Computed values

DFT (PBEsol) predicts that Pb5Ge4Si7 in Pm has an electronic DOS in a window of about ±0.4 eV centered on the Fermi energy of 0.227 states/eV per atom.